DFT results

[r2SCAN+rVV10] KSnBrF2 (P21/m, #11): mean Bader basin volume (K) = 20.0 Å³, mean Bader basin volume (Sn) = 25.2 Å³, mean Bader basin volume (Br) = 40.5 Å³, mean Bader basin volume (F) = 14.8 Å³
[r²SCAN] Ti2Zn2Al (Cmmm): mean Bader basin volume (Ti) = 12.5 Å³, mean Bader basin volume (Zn) = 17.7 Å³, mean Bader basin volume (Al) = 16.7 Å³
[r²SCAN] rubidium bisulfate (RbHSO4) (P21/c, #14): mean Bader basin volume (Rb) = 26.4 Å³, mean Bader basin volume (H) = 1.4 Å³, mean Bader basin volume (S) = 3.7 Å³, mean Bader basin volume (O) = 17.6 Å³
[r²SCAN] La2Bi2Ti3O12 (Fmm2, #42): mean Bader basin volume (La) = 17.2 Å³, mean Bader basin volume (Bi) = 19.2 Å³, mean Bader basin volume (Ti) = 6.8 Å³, mean Bader basin volume (O) = 12.6 Å³
[r²SCAN] Ba5Re3O15F (P63cm): mean Bader basin volume (Ba) = 23.9 Å³, mean Bader basin volume (Re) = 10.5 Å³, mean Bader basin volume (O) = 15.1 Å³, mean Bader basin volume (F) = 21.7 Å³
[r2SCAN+rVV10] La6Ge2NS (P21/c, #14): mean Bader basin volume (La) = 27.1 Å³, mean Bader basin volume (Ge) = 36.0 Å³, mean Bader basin volume (N) = 16.0 Å³, mean Bader basin volume (S) = 26.7 Å³
[r2SCAN+rVV10] Ag3Br5 (P-1, #2): mean Bader basin volume (Ag) = 21.6 Å³, mean Bader basin volume (Br) = 29.8 Å³
[r²SCAN] CuPdPtS4 (Imma): mean Bader basin volume (Cu) = 14.2 Å³, mean Bader basin volume (Pd) = 14.6 Å³, mean Bader basin volume (Pt) = 15.5 Å³, mean Bader basin volume (S) = 20.0 Å³